When ordered CaMo₀.₅W₀.₅O₄ (I-4, no. 82) is calculated with r2SCAN meta-GGA (remark: doubtful: it includes the strain energy of another functional's geometry), the excess enthalpy over a mechanical mixture of I41/a CaMoO₄ and I41/a CaWO₄ is 0.131 meV per atom.